Computed values

r2SCAN meta-GGA run on amorphous In-Zn oxide (In:Zn = 2:1), In atom (bonded to 5 O; to 6 O without the defect; 2.31 Å from the defect) at an O vacancy (charge +2; the missing O was bonded to 3 In and 1 Zn; nearest metals In at 2.3 Å, In at 2.5 Å, In at 2.6 Å, In at 2.8 Å and Zn at 2.9 Å) (remark: not checked against measurements; a learned potential made the glass; includes a lasting rearrangement of the glass; without the cell's charged background, about 0.2 eV higher per unit of positive charge; with the core hole its sign may differ) finished: initial-state In 1s binding-energy shift (relative to its element's mean in the defect-free film) = 0.30 eV, initial-state In 1s binding-energy shift (relative to the same atom without the defect) = 0.01 eV
r2SCAN meta-GGA run on amorphous 3:2:1 indium-gallium-zinc oxide, In atom (bonded to 6 O; 3.64 Å from the defect) at interstitial H (charge -1; as H on metal; nearest metals Ga at 1.7 Å, In at 2.1 Å, In at 2.1 Å, In at 2.9 Å and Ga at 3.2 Å) (remark: not checked against measurements; a learned potential made the glass; usually not the lowest form at this charge; without the cell's charged background, about 0.2 eV higher per unit of positive charge; with the core hole its sign may differ) finished: initial-state In 1s binding-energy shift (relative to its element's mean in the defect-free film) = 0.16 eV, initial-state In 1s binding-energy shift (relative to the same atom without the defect) = -0.05 eV